When α-Cu<sub>3</sub>(AsO<sub>4</sub>)<sub>2</sub> (No. 14) is calculated with r2SCAN+U, the As–O nearest-neighbor distance is 1.67 Å and the Cu–O nearest-neighbor distance is 1.92 Å.